Simulation summary

At the r²SCAN level, Ni3Sn-type Sc3In shows a calculated bandgap energy of 0.00 eV.